Computed values

1. orthorhombic ordered In0.8Al0.2As0.4Sb0.6 (#44): DFT-LDA (remark: doubtful: it includes the strain energy of another functional's geometry) formation energy per atom -0.15 eV atom⁻¹
2. Ti2MoC2Si (P63mc), neutral Si-on-C antisite (next to 3 Mo and 3 Ti), 48-atom cell, from the pure elements: r2SCAN+D3(BJ) formation energy 3.21 eV
3. cubic SrCaSn (#216), (110) surface plane, 16.3-Å-thick slab: DFT (PBEsol) ionisation energy 3.29 eV
4. orthorhombic RuWO5 (#38), (110) surface plane, 4.0-Å-thick slab: HSE06 hybrid DFT (remark: doubtful: the gap is so narrow that the bands may be crossed or inverted) calculated minimum direct band gap 0.085 eV
5. hexagonal Ti6CuAl2 (#189): DFT (PBEsol) θD from elastic constants 484.0 K
6. tetragonal NbV2Mo (#123), (110) surface plane, 4.3-Å-thick slab: r2SCAN meta-GGA avg. NN distance rNN 2.483 angstrom, height difference between the highest and lowest nuclei in the film 2.207 angstrom, minimum atomic pair distance r_min 2.439 angstrom
7. monoclinic Li2GeZrSe4 (#10): HSE06 hybrid DFT calculated largest energy gap near the Fermi level 0.401 eV, calculated HOMO-LUMO gap 0.401 eV
8. monoclinic WSnS2Te2 (#8), Sb on the Te site (Sb(Te)) (9-fold site), 1 in every 12 substituted: PET-MAD-S 1.6 (machine-learned potential) (remark: doubtful: it includes the strain energy of another functional's geometry) substitutional energy 0.35 eV
9. HfZr3CN2 (C2): r2SCAN meta-GGA mean atomic volume 14.0 Å³/atom
10. orthorhombic Nb3Mo13 (#38): r2SCAN+rVV10 DOS within ~0.4 eV of EF 0.513 states/eV per atom
11. trigonal TaTi5C4Si2 (#164): r2SCAN meta-GGA a-axis lattice constant 3.080 angstrom, length of lattice vector c 17.76 angstrom
12. triclinic BaCrP2O7 (#2), neutral Ba self-interstitial (Ba(i)), supercell of 44 atoms: HSE12s calculated largest energy gap near the Fermi level 2.551 eV, calculated HOMO-LUMO gap 2.551 eV, total spin moment ms of the cell 18 μ_B, largest local magnetic moment (spin contribution) 4.045 μ_B
13. orthorhombic Ba3Zn11 (#71): SG4 formation energy per atom -0.11 eV atom⁻¹
14. triclinic As2SSe2 (#2): TASK calculated largest energy gap near the Fermi level 1.063 eV, calculated HOMO-LUMO gap 1.063 eV; vs experiment: As2SSe2 (amorphous): optical gap 1.62 eV (298 K, photon energy where absorption coefficient is about 8 cm-1, optical transmission)
15. tetragonal YScIn2N4 (#119): HSE06 hybrid DFT calculated minimum direct band gap 2.324 eV
16. rhombohedral KPtF6 (#166), (11-20) surface plane, 7.6-Å-thick slab: DFT (PBEsol) WF 8.21 eV